Calculated properties

According to r2SCAN+SOC, NbCu3Al in Cmcm (-1.5% strain applied along the [001] axis) has an electronic density of states near the Fermi level (within about 0.2 eV) of 0.439 states/eV per atom.

At the LDA level, SnIrF6 in R-3 (constrained to the PbIrF6 lattice) shows an electronic density of states near the Fermi level (within about 0.2 eV) of 0.627 states/eV per atom, a spin polarization near EF of -0.38 % and a largest single-site spin moment (m_max) of 0.070 Bohr magnetons.

At the PBEsol+D3(BJ) level, InGeBi in Cm shows an electronic density of states near the Fermi level (within about 0.2 eV) of 0.458 states/eV per atom.

According to PBEsol, Al4N2AsSb in Pmm2 (-1% (100) biaxial strain) has an electronic density of states near the Fermi level (within about 0.2 eV) of 0.232 states/eV per atom.

According to vdW-DF-C09, VPt4Si5 in P3m1 has an electronic density of states near the Fermi level (within about 0.2 eV) of 0.385 states/eV per atom.

At the BEEF-vdW level, Sr2MnReO6 in Fm-3m (at p = 16 GPa) (remark: doubtful) shows an electronic density of states near the Fermi level (within about 0.2 eV) of 0.308 states/eV per atom, a spin polarization near EF of -11.07 % and a largest single-site spin moment (m_max) of 2.651 Bohr magnetons.

At the optB88-vdW level, titanium tritelluride in P21/m (+1.5% strain applied along the [100] axis) shows an electronic density of states near the Fermi level (within about 0.2 eV) of 0.363 states/eV per atom.

At the r2SCAN level, CaLa2Zn6 in P6/mmm (-1.5% strain applied along the [0001] axis) shows an electronic density of states near the Fermi level (within about 0.2 eV) of 0.650 states/eV per atom, a strain energy per atom of 0.860 meV per atom and a uniaxial stress (tension positive) of -0.577 GPa.

At the HISS level, FeCo3Ag in Cmcm (on the lattice of FePd3Ag) shows an electronic density of states near the Fermi level (within about 0.2 eV) of 0.258 states/eV per atom, a spin polarization near EF of -20.99 % and a largest single-site spin moment (m_max) of 3.472 Bohr magnetons.

At the HSE06 level, Mn2Co3NiAu2N in Fmm2 (-0.75% (001) biaxial strain) shows an electronic density of states near the Fermi level (within about 0.2 eV) of 0.345 states/eV per atom, a spin polarization near EF of -43.64 % and a largest single-site spin moment (m_max) of 3.659 Bohr magnetons.

According to HSE03, Zr3W2 in I4/mmm (+1.6% uniaxial strain along [001], other dimensions held) has an electronic density of states near the Fermi level (within about 0.2 eV) of 1.022 states/eV per atom, a strain energy per atom of 1.792 meV per atom and a uniaxial stress (tension positive) of 1.923 GPa.

According to MGGAC, W2CoPt2Ni in P4mm has an electronic density of states near the Fermi level (within about 0.2 eV) of 0.614 states/eV per atom, a spin polarization near EF of -10.38 % and a largest single-site spin moment (m_max) of 2.009 Bohr magnetons.

According to HSE06, ditantalum silicide in I4/mcm (+1.6% [100] uniaxial strain, lateral dimensions fixed) has an electronic density of states near the Fermi level (within about 0.2 eV) of 0.382 states/eV per atom, a strain energy per atom of 4.226 meV per atom and a uniaxial stress (tension positive) of 5.415 GPa.

At the HSE06 level, ScIrRu2 in P4/mmm shows an electronic density of states near the Fermi level (within about 0.2 eV) of 0.747 states/eV per atom and a mean Fermi speed of 5.517 10⁵ m/s.

At the r2SCAN level, La2FeScSe6 in Fm-3m shows an electronic density of states near the Fermi level (within about 0.2 eV) of 0.547 states/eV per atom, a spin polarization near EF of -89.93 % and a largest single-site spin moment (m_max) of 0.985 Bohr magnetons.

According to r2SCAN, Zr4V5 in I4/mmm has an electronic density of states near the Fermi level (within about 0.2 eV) of 1.119 states/eV per atom, a spin polarization near EF of -26.03 % and a largest single-site spin moment (m_max) of 2.046 Bohr magnetons.

At the LDA+SOC level, YbPd2Pt in P4/mmm (+1.6% biaxial strain in the (001) plane) (remark: doubtful: the average over energy may be far from the value at the Fermi level itself, and can even change the other way) shows an electronic density of states near the Fermi level (within about 0.2 eV) of 4.338 states/eV per atom.

According to PBEsol, Zr5Ru4Co in P4/mmm (at p = 3 GPa) (remark: doubtful) has an electronic density of states near the Fermi level (within about 0.2 eV) of 0.462 states/eV per atom.

According to LDA, TiPt2S5Se in P3m1 has an electronic density of states near the Fermi level (within about 0.2 eV) of 0.121 states/eV per atom.

At the PBEsol+SOC level, NpCuAsO in P4/nmm shows an electronic density of states near the Fermi level (within about 0.2 eV) of 1.355 states/eV per atom, a largest single-site spin moment (m_max) of 2.858 Bohr magnetons and a maximum absolute site-resolved orbital moment m_orb of 2.387 Bohr magnetons.

According to PBEsol, Co5Ag3 in Pmm2 has an electronic density of states near the Fermi level (within about 0.2 eV) of 1.080 states/eV per atom, a spin polarization near EF of -70.39 % and a largest single-site spin moment (m_max) of 1.729 Bohr magnetons.

According to SCAN, NbVCl6 in Fm-3m has an electronic density of states near the Fermi level (within about 0.2 eV) of 0.537 states/eV per atom, a spin polarization near EF of -99.84 % and a largest single-site spin moment (m_max) of 2.441 Bohr magnetons.

At the LDA level, Zr3ReAl3Si2 in P-62m (+2% strain applied along the [0001] axis) shows an electronic density of states near the Fermi level (within about 0.2 eV) of 0.570 states/eV per atom.

According to r2SCAN, CaCu4As2 in R-3m (+2.4% shear deformation between [11-20] and [1-100]) has an electronic density of states near the Fermi level (within about 0.2 eV) of 0.184 states/eV per atom, a strain energy per atom of 1.448 meV per atom and a τ_shear of 1.217 GPa.